{"compound": "monoclinic La2TiTa3N8", "space_group": "Cm", "method": "DFT (PBEsol)", "enthalpy of formation [eV atom⁻¹]": -1.4}
{"compound": "tetragonal Cd7(BF4)2S6", "space_group": "P-4", "method": "r2SCAN+rVV10", "enthalpy of formation [eV atom⁻¹]": -1.7}
{"compound": "triclinic GdAg7HgSn3Te4Se8", "space_group": "P1", "method": "r2SCAN+rVV10", "enthalpy of formation [eV atom⁻¹]": -0.4}
{"compound": "orthorhombic ZnCr2O5", "space_group": "Cmcm", "method": "HSE06 hybrid DFT", "enthalpy of formation [eV atom⁻¹]": -1.8}
{"compound": "orthorhombic IrSbS", "space_group": "Pca2_1", "method": "r2SCAN+rVV10", "enthalpy of formation [eV atom⁻¹]": -0.6}
{"compound": "triclinic Bi3HfGe5BO18", "space_group": "P1", "method": "r2SCANh", "enthalpy of formation [eV atom⁻¹]": -1.9}
{"compound": "BaRuO3", "space_group": "P63/mmc", "method": "r2SCAN meta-GGA", "enthalpy of formation [eV atom⁻¹]": -2.0}
{"compound": "rhombohedral boron monoselenide", "space_group": "R3m", "method": "HSE06+D3", "enthalpy of formation [eV atom⁻¹]": -0.2}
{"compound": "triclinic Pt2SbTe3", "space_group": "P-1", "method": "r2SCAN meta-GGA", "enthalpy of formation [eV atom⁻¹]": -0.4}
{"compound": "monoclinic CaYNiTaO6", "space_group": "P2_1", "method": "r2SCAN+U", "enthalpy of formation [eV atom⁻¹]": -3.1}
{"compound": "orthorhombic Cu3O4", "space_group": "Cmmm", "method": "r2SCAN+U+rVV10", "enthalpy of formation [eV atom⁻¹]": -0.5}
{"compound": "orthorhombic Ba2CdHfO5", "space_group": "Pmma", "method": "r2SCAN meta-GGA", "enthalpy of formation [eV atom⁻¹]": -2.9}